DFT results

DFT-LDA gives TiSn3Se8 (C2/m, No. 12) (remark: doubtful: it includes the strain energy of another functional's geometry) a ΔEf of -0.5 eV per atom. rSCAN predicts that CrF3 (R-3c, No. 167) (magnetic moments reversed on every other (10-10) plane) has a max. atomic spin moment ms of 2.819 μ_B. As measured, CrF3 (R-3c) has an ordered moment of 3 μB (for Cr, 4.2 K). GFN1-xTB (tight binding) gives W4S5Se3 (P3m1) (-1% biaxial strain in the (0001) plane) a hole conductivity effective mass (directional harmonic mean) of 1.303 m₀, a strain energy per atom of 2.541 meV atom⁻¹ and a mean in-plane normal stress in the tension-positive convention of -2.343 GPa. GGA-PBEsol predicts that Li2MnO2 (P-3m1) (+0.5% uniaxial strain along [0001]) (remark: without LO-TO splitting) has a maximum zone-center phonon frequency (no LO-TO splitting) of 570 cm-1. r²SCAN+D3(BJ) gives LaInTe3 (P3m1, No. 156) a bulk modulus of 27 GPa. rev-vdW-DF2 gives GaAlP2 (P-4m2, No. 115) (under uniaxial strain of +1.5% in the [100] direction) a cell volume per atom of 21 Å³/atom. GGA-PBE predicts that BaSrAs (I4/mmm, No. 139) has a ΔEf of -0.8 eV per atom. optB88-vdW predicts that WAl (P4/mmm) (remark: doubtful: the cell is unstable against strain in DFT) has a C11 of 417.9 GPa, a C12 of 79.10 GPa, a C13 of 116.1 GPa, a C33 of 306.2 GPa and a C44 of 71.01 GPa. optB88-vdW predicts that Co3Au3Sn2 (R3m) (remark: doubtful: it includes the strain energy of another functional's geometry) has a ΔEf of 0.3 eV per atom. PET-OMat-S (machine-learned potential) gives Ga3NPAs (P3m1, No. 156) a ΔEf of -0.2 eV per atom. PET-OMAD-S (machine-learned potential) predicts that LiBiTi2O6 (R3) (+3% biaxial strain in the (0001) plane) has a strain energy per atom of 16.39 meV atom⁻¹ and a mean in-plane normal stress in the tension-positive convention of 7.526 GPa. GGA-PBEsol gives NbZr2SnO8 (Amm2) a cell volume per atom of 11 Å³/atom.